Simulation summary

Crystal & Space group & System & Theory & Result \\
\hline
1T-PdTe2(0001) surface & - & - & RPA, on RPBE's structures & adsorption energy of OH in the RPA 0.99 eV; adsorption energy of O in the RPA 1.92 eV; adsorption energy of O less that of OH in the RPA 0.93 eV \\
MoO6TeZn(001) surface & P2_12_12 & sites: 1 & RPA, on RPBE's structures & adsorption energy of OH in the RPA 2.12 eV \\